Simulation summary

monoclinic Sc6Te3SeS2 in #12, (010) surface plane, 17.4 Å film
functional: HSE06
work function: 3.06 eV